Computed values

Crystal & Symmetry & System & Functional & Result & observed \\
\hline
SnLu$_4$C$_2$Sb & No. 187 & - & PBEsol & cell parameter a 3.495 Å; length of lattice vector c 14.93 Å; mass density 10.14 g/cc; nearest-neighbor distance averaged over all atoms 2.583 Å & - \\
scandium germanide (ScGe) & No. 11 & - & r²SCAN & cell parameter a 4.008 Å; unit-cell parameter b 3.771 Å; length of lattice vector c 5.427 Å; mass density 5.122 g/cc; nearest-neighbor distance averaged over all atoms 2.688 Å; average nearest-neighbor distance around Ge (CN = 9) 2.804 Å & - \\
calcium rhodium zinc silicide (CaRh$_2$ZnSi) & No. 107 & at 5 GPa & r²SCAN & cell parameter a 4.169 Å; length of lattice vector c 9.517 Å; mass density 6.814 g/cc; nearest-neighbor distance averaged over all atoms 2.490 Å; average nearest-neighbor distance at the 5-coordinate Zn site 2.474 Å & - \\
zirconium titanium oxide (ZrTi$_2$O$_6$) & No. 8 & - & r²SCAN & cell parameter a 9.819 Å; unit-cell parameter b 3.653 Å; length of lattice vector c 6.625 Å; mass density 4.516 g/cc; nearest-neighbor distance averaged over all atoms 1.882 Å; β (conventional cell) 118.9 deg & ZrTi2O6 (srilankite, Pbcn): density = 4.77 g/cm³ \\